ZrW4Se10 [No. 164] by rev-vdW-DF2 → density of states within about 0.4 eV of the Fermi level 0.456 states/eV per atom
Mg2CdZn2Se5 [I-4m2] by PET-OMat-S (machine-learned potential) → energy of formation -0.9 eV per atom
bismuth oxysulfide [No. 58], +1.5% (100) biaxial strain, out-of-plane dimension fixed by r²SCANh → theoretical band gap 1.8 eV
BaPdSn2 [No. 63] by DFT (r2SCAN) → energy of formation -0.8 eV per atom
Ba2Mg6Si2Ge [Cm] by hybrid DFT (HSE06) → density of states within about 0.4 eV of the Fermi level 0.305 states/eV per atom
Pt3Ag5 [Cmmm] by EAM (force field) → volume 16 Å³ per atom
Tl2PbBr4 [No. 12], under uniaxial strain of -3.6% in the [100] direction, other dimensions fixed by DFT (PBEsol) → hole mass (harmonic mean over directions) 0.337 m_e, energy relative to the unstrained cell 2.075 meV/atom, uniaxial stress, positive in tension -0.440 GPa
HfSn3S6Se2 [No. 156], -1.5% (10-10) biaxial strain by rev-vdW-DF2 → energy relative to the unstrained cell 3.006 meV/atom, mean in-plane stress, positive in tension -1.306 GPa
cobalt pyrophosphate [No. 12] by DFT (LDA) → net moment 0.5 μB per atom
Sb6TeSe3 [No. 6], +1.2% (100) biaxial strain by DFT (PBEsol) → volume 28 Å³ per atom
Cu9ZnGa2 [No. 123] by DFT (LDA) → energy of formation -0.1 eV per atom
Cd3PbS4 [Pm-3m] by DFT (r2SCAN) → volume 22 Å³ per atom
V5ReFe4 [No. 123] by DFT (PBEsol) → density 9.256 g/cm³, mean distance to the nearest neighbour 2.483 Å, lattice constant a 2.908 Å, lattice constant c 14.10 Å, mean distance from the Re site to its 8 nearest neighbours 2.561 Å
InSbSe2 [No. 166] by DFT (PBEsol) → elastic constant C44 40.95 GPa, Poisson's ratio (Hill average) 0.292, longitudinal speed of sound in a polycrystal 3.482 km/s, transverse speed of sound in a polycrystal 1.889 km/s, elastic Debye temperature 211.5 K
HP1-silicon disulfide, sheared by +2.4% between the [010] and [100] axes by r²SCAN+rVV10 → theoretical band gap 3.6 eV
CrCo2Ge [No. 123], under 6 GPa pressure by DFT (PBEsol) → net moment 1.0 μB per atom
Ag2NiAu [P4/mmm], at 4.5 GPa by DFT (r2SCAN) → mean Fermi velocity 5.124 10⁵ m/s
Ca6In2O [No. 225], -1% (110) biaxial strain by SevenNet-0 (machine-learned potential) → energy relative to the unstrained cell 1.077 meV/atom, mean in-plane stress, positive in tension -0.617 GPa
Ag2MnGeS4 [I-4], spins up-up-down by hybrid DFT (HSE06) → largest spin moment on one atom 4.389 μB, energy relative to the parallel start -3.941 meV per Mn atom
CoPd3GeSi3 [No. 6] by WC → density of states within about 0.2 eV of the Fermi level 0.278 states/eV per atom
Ir2Co5 [No. 166], +2.25% (0001) biaxial strain by EV93 → net moment 1.4 μB per atom
TcCuF6 [No. 148] by SevenNet-0 (machine-learned potential) → volume 14 Å³ per atom
InB3N4 [No. 38], -0.75% (010) biaxial strain by GFN1-xTB (tight binding) (remark: doubtful: it relaxed to a cell whose proportions differ from the given one's by over 8%) → volume 12 Å³ per atom
CoI3 [No. 12], +0.8% uniaxial strain parallel to [010] by rev-vdW-DF2 (remark: doubtful) → hole mass (harmonic mean over directions) 1.453 m_e